{"formula": "Na3BN2", "sg": "P2_1/c, #14", "case": "neutral B_i, 24-atom cell", "xc": "DFT (PBE)", "maximum host-atom displacement [Å]": 1.091}
{"formula": "NaCl-type LaSb", "case": "neutral Sb_i, 32-atom cell", "xc": "DFT (r2SCAN)", "maximum host-atom displacement [Å]": 0.273}
{"formula": "Na2PtO2", "sg": "Immm, #71", "case": "neutral Pt_i, under -1.2% of biaxial strain in the (001) plane, 35-atom cell", "xc": "DFT (PBE)", "maximum host-atom displacement [Å]": 0.247}
{"formula": "ZnHfO3", "sg": "R3c, #161", "case": "neutral O_i, 40-atom cell", "xc": "DFT (PBE)", "maximum host-atom displacement [Å]": 1.060}